Computed values

## Pt_Nb in Nb(110) (site depth 2.2 Å)
r²SCAN+rVV10 on rescaled rev-vdW-DF2 geometries results
remark: the same calculation in rev-vdW-DF2 missed its lab check on pure metals
Pt_Nb defect formation energy with chemical potentials from solid Pt and solid Nb: -1.50 eV
segregation energy E$_{seg}$ with respect to the same type of site at a depth of 4.6 Å (negative if this site is favoured): 0.61 eV

## gaseous WO(NH2)2, name: diamidooxotungsten
CCSD(T)//ωB97X-D3(BJ) results
remark: not checked against measurements
VIE: 7.12 eV
adiabatic ionization potential: 7.12 eV
adiabatic electron affinity EA_ad: 0.60 eV
anion vertical detachment energy: 1.29 eV

## amorphous In-Ga mixed oxide with a molar In-to-Ga ratio of 3:1, In atom (bonded to 6 O at 2.08 to 2.27 Å), non-defective cell, melt-quench realization 3
r²SCAN with semicore states results
remark: such values missed their lab check, which had only other elements; a learned potential made the glass
¹¹⁵In C_Q: 195 MHz

## O vacancy with added H near the interface of amorphous HfO2 on monolayer WSe2, d$_{int}$ = 2.0 Å (in a-HfO$_{2}$, from interface #1)
r²SCAN+rVV10 results
remark: one site in one model; shallow levels aren't counted; the passivant doesn't stay bonded at the defect; a nearby site is lower; a lower state of another sort isn't counted; includes a wider rearrangement of the stack
stable defect charge at E$_{F}$ = E$_{V}$ of 1L-WSe$_{2}$: 3 e
energetically most favourable defect charge with the Fermi level at the CB edge of a single WSe$_{2}$ layer: 1 e

## the gas-phase abstraction WCl6 + SiCl3 → WCl5 + SiCl4
PBE0-D3(BJ)//ωB97X-D3(BJ) results
remark: the same calculation in ωB97M-V missed its lab check on transition metals' reaction enthalpies; strong spin-orbit coupling is left out
H(products) − H(reactants) at 298 K: -227.2 kJ/mol

## cubic Y$_{3}$AlC (#221), DFT-r2SCAN optimised crystal structure
GGA-PBEsol results
remark: its Fermi surface is small, so slight doping could change this greatly
ρ₀λ figure of merit in the constant-mean-free-path approximation: 211 ×10⁻¹⁶ Ω m²

## elementary step CHCCCH* + * → CHCCC* + H* on Mo(110)
harmonic transition-state theory on r²SCAN+rVV10//rev-vdW-DF2 results
remark: the same calculation in rev-vdW-DF2 missed its lab check on barriers
log10(k$_{f}$/s⁻¹) at 200 °C: 4.9
log10(k$_{f}$/s⁻¹) at 300 °C: 6.4
log10(k$_{f}$/s⁻¹) at 400 °C: 7.4
log10 k$_{b}$ (s⁻¹ per site, unit coverages) at 300 °C: 3.4
log10 of the reaction probability per gas-surface collision at 300 °C: 0.0

## gas-phase reaction PEt3 + HF → PEt2F + C2H6
transition-state theory on PBE0-D3(BJ) results
remark: not checked against measurements; the barrier from the reactants' complex may be much higher
log10 of the reaction frequency per molecule (s⁻¹) in 100 Pa of co-reactant at 200 °C: -23.5
log10 of the reaction frequency per molecule (s⁻¹) in 100 Pa of co-reactant at 300 °C: -18.8
log10 of the reaction frequency per molecule (s⁻¹) in 100 Pa of co-reactant at 400 °C: -15.5

## substitutional fluorine impurity (F_O) in amorphous In-Ga-Zn-O of composition In:Ga:Zn = 1:1:2, oxygen position formerly bound to one zinc (1.97 Å) and three indium atoms (2.12, 2.17, 2.30 Å)
HISS results
remark: a learned potential made the glass; not checked against measurements; one site in one model
ΔE for filling V_O with ½F$_{2}$ (q = 0 → +1, E$_{F}$ = E$_{CBM}$, negative if favorable): -4.08 eV
ΔE for filling V_O with ½F$_{2}$ (q = +2 → +1, E$_{F}$ = E$_{CBM}$, negative if favorable): -4.50 eV

## V_O filled by two H in amorphous In-Ga-Zn-O, In:Ga:Zn = 3:2:1, per-site values, averaged
DD-PBE0 results
remark: a learned potential made the glass; not checked against measurements
energy of reaction per H for incorporation of H from H$_{2}$ gas into the vacancy, q = 0 before and 0 after filling, E$_{F}$ at CBM (negative = exothermic): 0.12 eV
energy of reaction per H for incorporation of H from H$_{2}$ gas into the vacancy, q = +2 before and 0 after filling, E$_{F}$ at CBM (negative = exothermic): -0.17 eV

## slab model of the orthorhombic Pca21 HfO$_{2}$ (001) surface (free-standing, 6 cation layers), polar axis c, with 2 × (OH⁻ added on the positive face and H⁺ added on the negative face) per 26 Å² cell, faces named by its polarization as cut
r²SCAN+rVV10 results
remark: not checked against measurements; the film left that phase as it relaxed, and what it became depends on the search
interlayer spacing between cation layers 1 and 2 (numbered from the positively polarized surface): 2.578 Å
interlayer spacing between cation layers 2 and 3 (numbered from the positively polarized surface): 2.595 Å
interlayer spacing between cation layers 3 and 4 (numbered from the positively polarized surface): 2.594 Å
interlayer spacing between cation layers 4 and 5 (numbered from the positively polarized surface): 2.595 Å
interlayer spacing between cation layers 5 and 6 (numbered from the positively polarized surface): 2.578 Å

## amorphous Ga-Zn oxide (Ga:Zn = 2:1), O atom (bonded to 2 Ga and 1 Zn; 3.72 Å from the defect) at an O vacancy holding two H (charge 0; as two H on metals; the missing O was bonded to 3 Ga; nearest metals Ga at 1.9 Å, Ga at 2.0 Å, Ga at 2.4 Å, Ga at 3.3 Å and Ga at 3.4 Å)
HSE06 on r²SCAN geometries results
remark: such values missed their lab check; a learned potential made the glass
oxygen-17 quadrupolar coupling C_Q: 6.62 MHz

## amorphous Si2N2O with 1.7 NH2, 3.4 OH and 3.4 NH per nm², reaction GeH4 → GeH3* + H* (with the H going to the surface's N or O, opening one of the surface's Si-N bonds), 1.18 nm² cell, gas at 10 Pa
transition-state theory on rev-vdW-DF2//r²SCAN+rVV10 results
remark: this method missed its lab check on sticking probabilities; an unconfirmed saddle; its edge-sharing tetrahedra may be unusually reactive; one patch of a glass that a learned potential made; the product can fall back, so it assumes a further step that takes 1 s; the slab has a lower form; with estimated vibrations
log10(net TOF / s⁻¹) at 150 °C, without competing reactions: -15.9
log10(net TOF / s⁻¹) at 250 °C, without competing reactions: -12.7
log10(net TOF / s⁻¹) at 350 °C, without competing reactions: -11.5
log10(net TOF / s⁻¹) at 450 °C, without competing reactions: -11.6

## monoclinic indium gallium zinc oxide (InGaZnO$_{4}$) (#10), pair made of Al at the Zn position and Mg at the Zn position (Al$_{\mathrm{Zn}}$–Mg$_{\mathrm{Zn}}$), Ga and Zn ordered in rows, charge +1, atom: O with 1 Al at 1.79 Å, 1 Ga at 1.92 Å and 1 Mg at 2.00 Å, 1.8 Å from the defect
r²SCAN ΔSCF results
remark: such values missed their lab check
ΔE$_{B}$(O 1s) relative to the same site in the perfect lattice: 0.60 eV
O 1s core-level shift with respect to the site-averaged pristine bulk value: 0.68 eV
O 1s BE shift due to initial-state effects, relative to the same lattice site in the pristine bulk: 0.17 eV
screening contribution to the O 1s binding-energy shift with respect to the corresponding site in the pristine crystal: 0.43 eV

## bare Ru(0001), reaction CoCp(CO)2 → Co(C5H5)(CO)* + CO* (CoCp(CO)2 = dicarbonyl(cyclopentadienyl)cobalt), 1.01 nm² cell, gas at 10 Pa
transition-state theory on rev-vdW-DF2//r²SCAN+rVV10 results
remark: this method missed its lab check on sticking probabilities; an upper limit; no saddle was found
log10 of the reaction probability at 250 °C: 0.0

## methylated amorphous SiO$_{2}$ with 2.8 × 10¹⁴ Si-CH$_{3}$/cm² and 1.4 × 10¹⁴ OH/cm² (SiOCH model), reaction O-H* + MoCp2H2 → O-MoH(C5H5)2* + H2 (MoCp2H2 = bis(cyclopentadienyl)dihydridomolybdenum), 1.45 nm² supercell, gas pressure 10 Pa
transition-state theory on r²SCAN+rVV10 results
remark: this method missed its lab check on sticking probabilities; one patch of a glass that a learned potential made; the slab may have a lower form; with estimated vibrations
Arrhenius activation energy at 250 °C, relative to the adsorbed state: 1.88 eV
log10 of the frequency factor for reaction of the adsorbed molecule in s⁻¹ at 250 °C: 12.4
log10 of the first-order rate constant for reaction of the adsorbed species, in s⁻¹, at 250 °C: -5.8
log10 of the back-reaction rate constant in s⁻¹ at 250 °C: -3.5
log10 of the reaction probability at 250 °C: -15.6